Computed values

Calculations on the (001) surface of CsAgSe4 (P212121) (13.9 Å film) with r²SCAN yield an electron affinity χ of 2.6 eV.